Simulation summary

Cs2NaFeF6 (space group Fm-3m) by GGA-PBEsol → density 4.656 g/cm³, mean distance to the nearest neighbour 2.226 Å, lattice constant a 8.682 Å, mean distance from the Fe site to its 6 nearest neighbours 1.961 Å [experiment: a = 8.739 Å (elpasolite, metastable high-pressure phase, diffraction)]
LiBiS3 (space group R-3c) by GGA-PBEsol → density 4.795 g/cm³, mean distance to the nearest neighbour 2.428 Å, lattice constant a 7.226 Å, lattice constant c 14.34 Å, mean distance from the S site to its 3 nearest neighbours 2.594 Å
SnSi5 (space group P3m1) by GGA-PBE → density 3.157 g/cm³, mean distance to the nearest neighbour 2.400 Å, lattice constant a 3.999 Å, lattice constant c 9.843 Å, mean distance from the Sn site to its 4 nearest neighbours 2.549 Å
MgCdPb2O4 (space group P4mm) by r2SCAN+rVV10 → density 8.011 g/cm³, mean distance to the nearest neighbour 2.178 Å, lattice constant a 3.998 Å, lattice constant c 7.976 Å, mean distance from the Pb site to its 4 nearest neighbours 2.333 Å
Si (space group Ia-3) by GGA-PBE → density 2.518 g/cm³, mean distance to the nearest neighbour 2.341 Å, lattice constant a 6.667 Å, shortest distance from Si to another atom 2.341 Å [experiment: density = 2.559 g/cm³ (Si-III (gamma), cubic, metastable, after pressure release), a = 6.64 Å (dense form, cubic)]
VSiCSn (space group Pmm2) by GGA-PBE (remark: not the ground state) → density 5.150 g/cm³, mean distance to the nearest neighbour 2.118 Å, lattice constant a 3.022 Å, lattice constant b 3.229 Å, lattice constant c 6.929 Å, mean distance from the V site to its 2 nearest neighbours 2.574 Å
CSi5 (space group P3m1) by GGA-PBE → density 2.484 g/cm³, mean distance to the nearest neighbour 2.139 Å, lattice constant a 3.611 Å, lattice constant c 9.023 Å, mean distance from the C site to its 4 nearest neighbours 2.098 Å
Sn13Si3 (space group P3m1) by GGA-PBEsol → density 5.312 g/cm³, mean distance to the nearest neighbour 2.716 Å, lattice constant a 4.468 Å, lattice constant c 29.43 Å, mean distance from the Sn site to its 4 nearest neighbours 2.773 Å